Simulation summary

Q: What does RPBE give for diffusion of the pair of substitutional Mo and a vacancy on Al sites along the Σ5 (310)[001] symmetric tilt grain boundary in L12 Al3Sc (remark: not checked against measurements)?
A: The migration barrier (along [001]) is 2.60 eV, the migration barrier (along [1-30]) is 3.89 eV, the migration barrier in the easiest direction minus the bulk's is 0.69 eV and the migration barrier in the easiest direction minus the bulk's, plus the segregation energy is -1.60 eV.

Task: estimate the DFT-r2SCAN result for a Zn atom (bonded to 4 O; 2.24 Å from the defect) at an O vacancy holding one H (charge +1; as H on metal; the missing O was bonded to 1 In, 2 Ga and 1 Zn; nearest metals Ga at 1.8 Å, Zn at 2.2 Å, In at 2.4 Å, Ga at 3.1 Å and Zn at 3.5 Å) in non-crystalline In–Ga–Zn oxide with [In]:[Ga]:[Zn] = 2:3:1 (remark: such values missed their lab check; a learned potential made the glass; includes a lasting rearrangement of the glass).
Answer: quadrupole coupling C_Q of ⁶⁷Zn 20.1 MHz and field-gradient asymmetry η 0.81

Q: What does DFT-r2SCAN give for an O atom (bonded to 1 In and 2 Ga at 1.87 to 2.14 Å) in amorphous In-Ga-O with In:Ga = 1:1 (defect-free quenched configuration #6) (remark: such values missed their lab check; a learned potential made the glass)?
A: The quadrupole coupling C_Q of ¹⁷O is 5.93 MHz and the field-gradient asymmetry η is 0.17.

Task: estimate the transition-state theory with Eckart tunneling on PBE0-D3(BJ)//ωB97X-D3(BJ) result for the gas-phase abstraction WOF4 + GeH3 → WOF3 + GeH3F (remark: not checked against measurements; strong spin-orbit coupling is left out).
Answer: log10 of the rate constant in cm³ molecule⁻¹ s⁻¹ (100 °C, high-pressure limit) -14.2, log10 of the rate constant in cm³ molecule⁻¹ s⁻¹ (200 °C, high-pressure limit) -13.9, log10 of the rate constant in cm³ molecule⁻¹ s⁻¹ (300 °C, high-pressure limit) -13.7 and log10 of the rate constant in cm³ molecule⁻¹ s⁻¹ (400 °C, high-pressure limit) -13.5

Task: estimate the r²SCAN+rVV10 on rev-vdW-DF2 geometries result for an ordered monolayer of the thiol C2H6S (R-SH → RS* + ½ H2, R = ethyl) on pristine (110) face of RuAl (remark: this kind of calculation missed its lab check; r2SCAN+rVV10's magnetism here may be an artefact).
Answer: packing density with the lowest energy per molecule (out of 3.19, 3.99 and 5.32) 3.99 molecules/nm²

Q: What does r²SCAN+rVV10 on rev-vdW-DF2 geometries give for an ordered monolayer of the alcohol C4H10O (R-OH → RO* + ½ H2, R = butyl) on bare Al(111) substrate (surface density 4.84 molecules per nm², 1 in each cell) (remark: not checked against measurements; a thicker slab binds a little more weakly)?
A: The reaction energy per molecule (from the uncoated surface and the gas, negative if favourable) is -1.21 eV.

Q: What does HSE06 ΔSCF on r²SCAN geometries give for an O atom (neighbours Zn at 1.97 Å (which has 4 O), Zn at 1.97 Å (5 O), Zn at 1.98 Å (4 O), Zn at 2.05 Å (5 O); 2.53 Å from the defect) at interstitial H (charge -1; as H on metal; nearest metals Zn at 1.6 Å, Zn at 1.7 Å, Zn at 2.7 Å, Zn at 2.9 Å and Zn at 3.0 Å) in amorphous Ga-Zn oxide (Ga:Zn = 1:5) (remark: not checked against measurements; a learned potential made the glass; usually not the lowest form at this charge; includes a lasting rearrangement of the glass; without the cell's charged background, about 0.2 eV higher per unit of positive charge)?
A: The core-level O 1s binding-energy shift (relative to its element's mean in the defect-free film) is -1.03 eV.

Q: What does RPBE on r²SCAN geometries give for Pt substituted at the Zr position in non-crystalline ZrB2 (sample mean, one value per site) (remark: not checked against measurements; a learned potential made the glass; some hops differ from the host atom's; sites were chosen for an easy hop of the host's atom)?
A: The binding energy to a neighbouring Zr vacancy (positive if they attract) is 0.39 eV.

Q: What does harmonic transition-state theory on r²SCAN+rVV10//rev-vdW-DF2 give for the conversion of adsorbed NH3 to adsorbed NH2 plus adsorbed hydrogen on Ru(10-15) covered beforehand by 1.2 DMBD per nm² (1.69 nm² cell, dmbd: 2,3-dimethylbutadiene) (remark: the same calculation in rev-vdW-DF2 missed its lab check on clean surfaces' barriers)?
A: The log10 of the forward rate constant in s⁻¹ (200 °C) is 5.7, the log10 of the forward rate constant in s⁻¹ (300 °C) is 6.8, the log10 of the forward rate constant in s⁻¹ (400 °C) is 7.6 and the log10 of the backward rate constant in s⁻¹ (300 °C, per site at unit coverages) is -0.5.

Q: What does DD-PBE0 on HSE06 geometries give for a substitutional tungsten impurity at the titanium site in rutile (titanium dioxide) (charge 0, spin 1, about Cs symmetry, nucleus: O with 2 Ti at 1.95 to 2.00 Å and 1 W at 1.99 Å, 4.6 Å from the atom with the most spin, mean of 2 alike) (remark: the sign means little, as η is near 1)?
A: The quadrupole coupling eQVzz/h of ¹⁷O is 1.73 MHz.

Task: estimate the DFT-r2SCAN result for CdTe [F-43m] (in compression along [110], other stresses relaxed).
Answer: true compressive stress (at 0.8% compressive strain) 0.32 GPa, true compressive stress (at 2% compressive strain) 0.82 GPa, true compressive stress (at 4% compressive strain) 1.70 GPa, true compressive stress (at 6% compressive strain) 2.64 GPa, true compressive stress (at 8% compressive strain) 3.65 GPa and true compressive stress (at 10% compressive strain) 4.76 GPa

Task: estimate the PBEsol on r²SCAN+rVV10 geometries result for an unsupported (101) nanosheet comprising 8 cationic layers of orthorhombic Pca21-HfO2 (spontaneous polarization along c, positive termination takes up 1 NH2⁻ and negative termination 1 H⁺, both per 36 Å²) (remark: not checked against measurements; the bare film is only metastable).
Answer: energy change from the bare film (per pair of charges put on the faces, taking up NH3, negative if favorable) -2.648 eV

Q: What does transition-state theory on r²SCAN+rVV10 give for the etch step Cl2(g) → Cl (on a further Si) + Cl (on the site's own Si and its neighbour Si), with the surface's Si-Si and Si-Si parted (the first reaction of Cl2 near the Si-Si back bond of (*Si)(*SiH)2SiCl) on H-terminated Si(110) (one H per surface Si atom) (simulation cell of 1.25 nm²) (remark: this method missed its lab check on barriers; a lower path may exist; another bond may react more easily)?
A: The log10 of the rate of crossing the barrier in s⁻¹ (from the gas at 1 Torr, per free site, 25 °C) is -5.9, the log10 of the rate of crossing the barrier in s⁻¹ (from the gas at 1 Torr, per free site, 250 °C) is -2.2, the log10 of the rate of crossing the barrier in s⁻¹ (from the gas at 1 Torr, per free site, 600 °C) is -0.1, the log10 of the rate constant of crossing the barrier in s⁻¹ (from the adsorbed state, 25 °C) is 1.0 and the log10 of the rate constant of crossing the barrier in s⁻¹ (from the adsorbed state, 250 °C) is 5.8.

Task: estimate the ωB97M(2) with measured sublimation enthalpies result for the reaction MoCp2Cl2(g) + H2O2(g) → Mo(s) + 5/3 CpH(g) + 5/3 CO(g) + 1/6 O2(g) + 2 HCl(g) (remark: the same calculation in ωB97M-V missed its lab check).
Answer: reaction enthalpy at 298 K 0.22 eV

Q: What does DFT-r2SCAN give for vacancy-mediated migration of indium in Mo3Si (trimolybdenum silicide) [Pm-3n, no. 223] (occupying the Mo lattice site, associated with a missing Mo atom) (remark: this method missed its lab check; an upper bound)?
A: The activation energy of diffusion at a fixed vacancy concentration is 1.91 eV.

Task: estimate the r²SCAN-D4/SMD//B3LYP-D4 result for the aqueous cleavage of the Si-Si bond of Si(SiH3)2F-SiH3 (a cluster model of silicon) by NH2O⁻ (3 further explicit waters, etchant at 1 mol/L, associative path) (remark: this method missed its lab check; the change with temperature is unreliable; rough, as its top isn't a saddle).
Answer: log10 of the Eyring rate per bond in s⁻¹ (80 °C, 1 mol/L of etchant) 3.0

Q: What does DFT-r2SCAN give for an O atom (bonded to 1 In and 3 Zn; to 4 Zn without the defect; 1.91 Å from the defect) at interstitial H (charge -1; as a hydroxyl; nearest metals Zn at 2.3 Å, Zn at 2.3 Å, Zn at 2.6 Å, In at 2.6 Å and In at 2.6 Å) in amorphous In-Zn-O with In:Zn = 1:5 (remark: not checked against measurements; a learned potential made the glass; metals trap two of the electrons, and in HSE06 such forms are almost never as stable as charge +1; without the cell's charged background, about 0.2 eV higher per unit of positive charge; with the core hole its sign may differ)?
A: The initial-state O 1s binding-energy shift (relative to its element's mean in the defect-free film) is 0.42 eV and the initial-state O 1s binding-energy shift (relative to the same atom without the defect) is 0.34 eV.

Task: estimate the DFT-r2SCAN result for interstitial O near the a-La2O3/a-SiO2 interface (z = 3.3 Å into a-La2O3 (z = 0 at interface 1), bonding neighbors: q = 0, 3 La + 1 O, and q = -2, 4 La) (remark: one site in one model; the defect moves or rebonds away from this site; not converged with the cell's size; the same calculation in HSE06 missed its lab check).
Answer: effective correlation energy U (charge -1) -0.82 eV

Q: What does G0W0@ωB97X-D3(BJ)//ωB97X-D3(BJ) give for gaseous AlH(OtBu) (name: (tert-butoxo)hydridoaluminium) (remark: not checked against measurements)?
A: The binding energy of occupied level 1 (counted from the highest, with levels of like energy grouped) is 7.8 eV, the binding energy of occupied level 2 (counted from the highest, with levels of like energy grouped) is 10.5 eV, the binding energy of occupied level 3 (counted from the highest, with levels of like energy grouped) is 11.0 eV, the binding energy of occupied level 4 (counted from the highest, with levels of like energy grouped) is 11.8 eV, the binding energy of occupied level 5 (counted from the highest, with levels of like energy grouped) is 12.5 eV and the binding energy of occupied level 6 (counted from the highest, with levels of like energy grouped) is 12.7 eV.

Task: estimate the rev-vdW-DF2 result for the reaction NiCp(NO)* → Ni(NO)* + (Cp)* on Ni/Si-terminated NiSi(111) precovered with 5.2 CH3 per nm² (in-plane cell area 1.16 nm²) (remark: this method missed its lab check on clean surfaces' barriers; the layer rearranges into a higher form than its reference, and a lower one may exist; an adsorbed state may be short-lived; a lower path may have been missed).
Answer: activation barrier from the adsorbed reactant 1.81 eV

Task: estimate the r²SCAN+rVV10 result for polar orthorhombic (Pca21) Hf0.25Zr0.75O2 with Si on 6.25% of the cation sites (stress-free, one quasi-random Zr23Hf7Si2O64 cell, uniform polarization reversal through the tetragonal structure) (remark: not checked against measurements; a more distorted form of the stress-free polar phase is lower).
Answer: energy of the reversed state relative to the start, with the dopants left in place 14.7 meV per formula unit and spontaneous polarization (half the charge switched along c) 40.0 μC/cm²

Q: What does ωB97X-D3(BJ) give for gaseous NbCl5(PMe3) (name: pentachloro(trimethylphosphine)niobium)?
A: The shortest Nb-Cl distance (center to ligand) is 2.280 Å, the longest Nb-Cl distance (center to ligand) is 2.336 Å, the Nb-P distance is 2.648 Å, the smallest Cl-Nb-Cl angle is 88 degrees, the largest Cl-Nb-Cl angle is 164 degrees and the smallest Cl-Nb-P angle is 78 degrees.

Task: estimate the r²SCAN on HSE06 geometries result for Hf on Al's site next to a vacancy of N in wurtzite AlN [P63mc] (charge +1, spin 1/2, about Cs symmetry, nucleus: Al with 4 N at 1.87 to 1.90 Å, 5.34 Å from the atom with the most spin, mean of 2 alike).
Answer: quadrupole coupling eQVzz/h of ²⁷Al 1.81 MHz and net spin on the atom (in its Voronoi cell) 0.007 electrons

Task: estimate the ωB97X-D3(BJ) result for the gas-phase insertion Si(CH3)3(N(CH3)2) + GeH2 → CH3GeH2Si(CH3)2N(CH3)CH3.
Answer: Si-C distance (broken bond, in the product) 3.57 Å, Si-C Mayer bond order (broken bond, in the product) 0.00, Si-Ge distance (new bond in the product) 2.38 Å, Si-Ge Mayer bond order (new bond in the product) 0.93, Ge-C distance (new bond in the product) 1.96 Å and Ge-C Mayer bond order (new bond in the product) 1.06

Task: estimate the CCSD(T)//ωB97X-D3(BJ) result for the gas-phase dissociative ionization e⁻ + VCpF → VCp + F⁺ + 2 e⁻ (remark: not checked against measurements).
Answer: thermochemical threshold energy at 0 K 24.03 eV

Task: estimate the HSE06 on r²SCAN geometries result for an O atom (bonded to 1 Ga and 2 Zn; 3.91 Å from the defect) at an O vacancy (charge 0; the missing O was bonded to 2 Ga and 1 Zn; nearest metals Ga at 1.5 Å, Ga at 1.6 Å, Zn at 2.2 Å, Zn at 3.6 Å and Zn at 3.6 Å) in non-crystalline In–Ga–Zn oxide with [In]:[Ga]:[Zn] = 1:4:1 (remark: such values missed their lab check; a learned potential made the glass).
Answer: quadrupole coupling C_Q of ¹⁷O 3.31 MHz

Q: What does r²SCAN on HSE06 geometries give for the complex formed by a substitutional germanium impurity at the aluminum site and a substitutional calcium impurity at the aluminum site in corundum (aluminum oxide) (charge +2, spin 1, about C1 symmetry, nucleus: Al with 6 O at 1.80 to 2.19 Å, 2.19 Å from the atom with the most spin) (remark: the isotropic part lacks core polarization)?
A: The isotropic ²⁷Al hyperfine coupling a is -8.88 MHz and the axial ²⁷Al hyperfine coupling b (A∥ = a + 2b) is 0.15 MHz.

Q: What does DFT (LDA) give for wurtzite-structure ZnO with 2.08% cation-site occupancy by germanium and 2.08% charge-compensating metal-site vacancies (σ = 0, single SQS configuration, Zn46GeO48) (remark: not checked against measurements)?
A: The longitudinal sound speed along c at open circuit is 6.39 km/s.

Q: What does PBEsol ΔSCF on HSE06 geometries give for a Si atom (bonded to 1 H at 1.76 Å and 3 C at 1.83 to 1.87 Å; bonded to the added H; 6.1 Å into the 4H-SiC from the interface at the Si face (0001) of 4H-SiC) at interstitial H (charge +1; 4.6 Å into the 4H-SiC from the interface at the Si face (0001) of 4H-SiC) in a stack of Al2O3/4H-SiC(0001) (remark: atoms' shifts narrowly missed their lab check; one small model of the interface; the frozen core made Si's shifts 12% too large in test molecules)?
A: The core-level Si 2p binding-energy shift (relative to the mean line inside the 4H-SiC without the defect) is 1.03 eV, the initial-state part of the Si 2p shift (relative to the mean line inside the 4H-SiC without the defect) is 1.10 eV and the final-state (screening) part of the Si 2p shift (relative to the mean line inside the 4H-SiC without the defect) is -0.07 eV.

Q: What does optB88-vdW on rev-vdW-DF2 geometries give for an ordered monolayer of C6H6O (R-OH → RO* + H*, R = phenyl, H* on a surface anion) on unpassivated (110) face of rutile-structured GeO2 (surface density 3.74 molecules per nm², 2 in each cell) (remark: this kind of calculation missed its lab check; sensitive to the slab's thickness; such changes were mostly too negative)?
A: The change in work function on coating (the step in the vacuum level, with no band bending) is -1.35 eV.

Q: What does LC-ωPBE-D3(BJ)/SMD//B3LYP-D4 give for the SiON wet-etch step in which H2PO4⁻ cleaves the Si-N bond of the model cluster Si(OSiH3)3-NHSiH3 in water (with 3 extra explicit water molecules and 1 M etchant, via an associative route) (remark: this method missed its lab check; the change with temperature is unreliable; ωB97M-V's Si-N barriers are far below those from measured etch rates)?
A: The log10 of the Eyring rate per bond in s⁻¹ (80 °C, 1 mol/L of etchant) is 2.6 and the log10 of the Eyring rate per bond in s⁻¹ (160 °C, 1 mol/L of etchant) is 2.3.

Task: estimate the PBEsol on HSE06 geometries result for the complex formed by an interstitial potassium atom and a substitutional zirconium impurity at the silicon site in α-quartz silica [P3_221, no. 154] (charge state 0, total spin 1/2, approximate point group C1) (remark: this charge is never the stable one).
Answer: net spin on all the K atoms 0.01 electrons, net spin on all the O atoms 0.37 electrons, net spin on all the Si atoms 0.04 electrons and net spin on all the Zr atoms 0.57 electrons